Q: What does ωB97M-V//PBE0-D3(BJ) give for the gas-phase reaction Fe(hfac)2 → Fe(hfac) + hfac (hfac: hexafluoroacetylacetonato) (remark: not checked against measurements; a ground state's spin is unsure)?
A: The bond dissociation enthalpy at 298 K is 506.0 kJ/mol, the Gibbs energy of reaction at 298 K and 1 bar is 439 kJ/mol, the Gibbs energy of reaction at 500 K and 1 bar is 391 kJ/mol and the Gibbs energy of reaction at 700 K and 1 bar is 343 kJ/mol.

Q: What does LDA give for Pca2₁ Hf$_{0.5}$Zr$_{0.5}$O$_2$ with 6.25% Ge on the cation sites (uniform switching through the tetragonal structure, (001) film, ε$_{biax}$ = -1%, one quasirandom Hf$_{15}$Zr$_{15}$Ge$_2$O$_{64}$ cell) (remark: the same calculation in r2SCAN+rVV10 missed its lab check; real films switch at far lower fields)?
A: The intrinsic coercive field from the path's steepest slope (forward) is 10.0 MV/cm and the intrinsic coercive field from the path's steepest slope (backward) is 10.0 MV/cm.

Task: estimate the r²SCAN ΔSCF result for an In atom (neighbours O at 2.11, 2.18, 2.24, 2.25 and 2.29 Å; H at 1.87 Å; nearest metal In at 3.07 Å; 1.87 Å from the defect) at an O vacancy holding two H (charge +2; as one H on metal and a hydroxyl; the missing O was bonded to 3 In; nearest metals In at 2.0 Å, In at 2.3 Å, In at 2.6 Å, In at 2.9 Å and In at 3.3 Å) in amorphous InGaZnO_x (In/Ga/Zn molar ratio 5/1/6) (remark: not checked against measurements; a learned potential made the glass; without the cell's charged background, about 0.2 eV higher per unit of positive charge).
Answer: core-level In 3d binding-energy shift (relative to its element's mean in the defect-free film) 0.13 eV

Task: estimate the PBEsol result for vacancy-mediated O diffusion on the N sublattice in TiN (path: the lowest for long-range travel) (remark: a rival form or path lies close; not checked against measurements).
Answer: lowest principal value of the saddle's elastic dipole less the ground state's orientation average (positive if it expands the crystal) 5.5 eV, middle principal value of the saddle's elastic dipole less the ground state's orientation average (positive if it expands the crystal) 8.0 eV and highest principal value of the saddle's elastic dipole less the ground state's orientation average (positive if it expands the crystal) 19.9 eV

Task: estimate the r²SCAN+rVV10 with PBEsol's Born charges and ε∞ result for BaTiO$_3$ with the perovskite structure ((111) film at 0% biaxial strain, space group Cm, pseudocubic axes a ≤ b ≤ c, single domain at 0 K and fixed strain) (remark: this method missed its lab check; functionals give different space groups; the cell is polar, so this may be a frozen ferroelectric's response).
Answer: mean static permittivity 50.5, static permittivity normal to the film 58.7, static permittivity along a 59.6, static permittivity along b 45.9 and static permittivity along c 46.2

Task: estimate the RPBE//rev-vdW-DF2 result for CH$_2$NH$_2$* decomposition to CH$_2$NH* + H* on the Si termination of C49-TiSi$_2$(021) in the a < c < b cell setting (remark: the surface itself rearranges).
Answer: activation barrier from the adsorbed reactant 1.32 eV

Q: What does LAK + Boltzmann transport with a constant mean free path give for Sc$_4$NCl$_6$ (space group No. 55) (crystal structure from r2SCAN, cell edges c, a, b in order of increasing length) (remark: not checked against measurements)?
A: The transverse orbital magnetoresistance Δρ/ρ (averaged over three axes, with field times mean free path at 100 T nm) is 1.0 %, the transverse orbital magnetoresistance Δρ/ρ (averaged over three axes, with field times mean free path at 1000 T nm) is 39 %, the longitudinal orbital magnetoresistance Δρ/ρ (averaged over three axes, with field times mean free path at 100 T nm) is 1.2 % and the longitudinal orbital magnetoresistance Δρ/ρ (averaged over three axes, with field times mean free path at 1000 T nm) is 50 %.

Q: What does ωB97M-V//ωB97X-D3(BJ) give for the gas-phase dissociative electron attachment e⁻ + Ge(O)Me → GeO + CH3⁻ (remark: not checked against measurements)?
A: The thermochemical threshold energy at 0 K is 0.46 eV.

Q: What does HSE06 on r²SCAN+rVV10 geometries give for a free-standing (100) slab of polar orthorhombic (Pca21) HfO$_2$ with 4 cation layers (polarization axis c, lattice free to relax in plane, areas based on the as-cleaved geometry, adsorbate-free) (remark: not checked against measurements)?
A: The energy of the crystal that it was cut from relative to the bulk monoclinic (P21/c) phase is 72.4 meV per cation.

Task: estimate the r²SCAN+rVV10 result for a wurtzite GaN (10$\bar{1}$0) slab model (space group P63mc, 6 cation layers, no substrate) (bare slab subjected to a biaxial strain of -2%) (remark: not checked against measurements).
Answer: mean bond length of N bound to 3 cations (at the surface) 1.86 Å, mean Bader charge of N bound to 3 cations (at the surface) -1.54 e, mean bond length of N bound to 4 cations (at the surface) 1.92 Å and mean Bader charge of N bound to 4 cations (at the surface) -1.60 e

Task: estimate the r²SCAN-D4//ωB97X-D3(BJ) result for the gas-phase dissociative ionization e⁻ + SnCl2(OiPr) → SnCl(OiPr) + Cl⁺ + 2 e⁻ (remark: not checked against measurements).
Answer: thermochemical threshold energy at 0 K 15.05 eV

Task: estimate the a collision-limit estimate on PBE0-D3(BJ) result for the gas-phase reaction TeMe(OSiMe3) → TeMe + OSiMe3 (remark: not checked against measurements; spin-orbit coupling is treated only roughly).
Answer: log10 of an upper bound on the high-pressure rate constant in s⁻¹ (200 °C) -10.2, log10 of an upper bound on the high-pressure rate constant in s⁻¹ (300 °C) -5.1 and log10 of an upper bound on the high-pressure rate constant in s⁻¹ (400 °C) -1.6

Q: What does LC-ωPBE-D3(BJ)/SMD//B3LYP-D4 give for Si–N bond scission in aqueous Si(NH$_2$)$_3$-N(CH$_3$)$_2$, a molecular model of SiCN, by H2O with the aid of H$_3$PO$_4$ (plus 3 explicit H2O, etchant conc. 1 M, proceeding associatively) (remark: this method missed its lab check)?
A: The Gibbs energy of the reactant complex relative to the separated reactants (25 °C) is -46.4 kJ/mol, the Gibbs energy of the first transition state relative to the separated reactants (Si-O forms and H transfer, 25 °C) is -17.8 kJ/mol, the Gibbs energy of the first intermediate relative to the separated reactants (adduct, 25 °C) is -100.5 kJ/mol, the Gibbs energy of the second transition state relative to the separated reactants (2 H transfers, 25 °C) is -74.5 kJ/mol, the Gibbs energy of the second intermediate relative to the separated reactants (adduct, 25 °C) is -90.9 kJ/mol and the Gibbs energy of the third transition state relative to the separated reactants (Si-O forms and H transfer, 25 °C) is -46.6 kJ/mol.

Q: What does HISS give for nitrogen substituting for oxygen in amorphous InGaZnO$_4$ (at an O site originally bonded to Ga at 1.92 Å, Zn at 2.00 Å, Ga at 2.11 Å, In at 2.25 Å) (remark: a learned potential made the glass; not checked against measurements, and a related check on crystals missed; one site in one model)?
A: The transition level below conduction band (+1/-1) is 1.42 eV and the transition level above valence band (+1/-1) is 1.89 eV.

Task: estimate the ωB97M-V/SMD//B3LYP-D4 result for the aqueous cleavage of the Si-N bond of SiCl(OH)2-NHSiH3 (a cluster model of nitride with leftover Cl) by H3PO4 (plus 3 explicit H2O, etchant conc. 1 M, proceeding associatively) (remark: this method missed its lab check).
Answer: electronic energy of the reactant complex relative to the separated reactants -47.7 kJ/mol, electronic energy of the first transition state relative to the separated reactants (Si-O forms) -35.2 kJ/mol, electronic energy of the first intermediate relative to the separated reactants (adduct) -58.7 kJ/mol, electronic energy of the second transition state relative to the separated reactants (2 H transfers) -43.6 kJ/mol, electronic energy of the second intermediate relative to the separated reactants (adduct) -79.3 kJ/mol and electronic energy of the third transition state relative to the separated reactants (Si-N breaks) -49.5 kJ/mol

Q: What does optB88-vdW//rev-vdW-DF2 give for the reaction Pt(CH2CHCH2)2(g) + SiH2I2(g) → PtSi(s) + 2 CH3CHCH2(g) + I2(g) (remark: this method missed its lab check, putting depositions too far uphill)?
A: The electronic reaction energy is -2.00 eV, the reaction free energy with each gas at 1 bar (200 °C) is -2.64 eV, the reaction free energy with each gas at 1 bar (300 °C) is -2.79 eV and the reaction free energy with each gas at 1 bar (400 °C) is -2.94 eV.